Computed values

Crystal	Space group	Case	Theory	Remark	Result
TaInSe2	P-6m2	Ga substituting for In, 11.1% Ga	r2SCAN	-	density of states N(E) averaged over approximately E_F ± 0.4 eV 0.419 states/eV per atom
Sn5Ge4Si	Cm	Ga substituting for Sn (site 3 of 5), 1 in 15	PBE	-	density of states N(E) averaged over approximately E_F ± 0.4 eV 0.103 states/eV per atom
MoTi2Hf3N6	P-62m, No. 189	-	PBEsol	-	density of states N(E) averaged over approximately E_F ± 0.4 eV 0.347 states/eV per atom
body-centered cubic tungsten	-	substitutional molybdenum atom (Mo_W), 12.5% Mo substitution	PBE	-	density of states N(E) averaged over approximately E_F ± 0.4 eV 0.508 states/eV per atom
C54 TiSi2	Fddd	-	rev-vdW-DF2	-	density of states N(E) averaged over approximately E_F ± 0.4 eV 0.362 states/eV per atom
Hf3CN2	C2/c, No. 15	-	PBE	doubtful	density of states N(E) averaged over approximately E_F ± 0.4 eV 0.229 states/eV per atom
L10 NiCo	-	iron-for-nickel substitution (Fe_Ni), 6.25% Fe substitution	PBEsol	-	density of states N(E) averaged over approximately E_F ± 0.4 eV 1.156 states/eV per atom; spin polarization near E_F -67.47 %; net μ_spin per cell 39.08 μ_B; highest spin magnetic moment among all atomic sites 2.496 μ_B
PbSi5Ge6	P3m1	-	PBE	-	density of states N(E) averaged over approximately E_F ± 0.4 eV 0.103 states/eV per atom
Al4CuNi3	P4/mmm, No. 123	-	PBEsol	-	density of states N(E) averaged over approximately E_F ± 0.4 eV 0.324 states/eV per atom
B2 ruthenium aluminide	Pm-3m, No. 221	neutral ruthenium vacancy (V_Ru), calculated in a cell of 32 atoms	PBEsol	-	density of states N(E) averaged over approximately E_F ± 0.4 eV 0.723 states/eV per atom
MoTiC	P3m1, No. 156	neutral molybdenum-on-titanium antisite defect (Mo_Ti), calculated in a cell of 27 atoms	PBEsol	-	density of states N(E) averaged over approximately E_F ± 0.4 eV 0.549 states/eV per atom
yttrium hexaboride	Pm-3m, No. 221	-	r2SCAN	doubtful	density of states N(E) averaged over approximately E_F ± 0.4 eV 0.121 states/eV per atom
Sn4As3	R-3m, No. 166	neutral arsenic vacancy (V_As) (site 1 of 2), calculated in a cell of 28 atoms	r2SCAN+rVV10	-	density of states N(E) averaged over approximately E_F ± 0.4 eV 0.316 states/eV per atom
Cu2S	I41/amd	P substituting for S, under +0.75% of biaxial strain in the (001) plane, 1 in 8	PBEsol	doubtful	density of states N(E) averaged over approximately E_F ± 0.4 eV 0.175 states/eV per atom
Mo3NbS8	Pmm2, No. 25	-	r2SCAN+rVV10	-	density of states N(E) averaged over approximately E_F ± 0.4 eV 0.224 states/eV per atom
Zr2As3Se	P4mm, No. 99	sulfur-for-selenium substitution (S_Se), site fraction 1/4	PBE	-	density of states N(E) averaged over approximately E_F ± 0.4 eV 0.246 states/eV per atom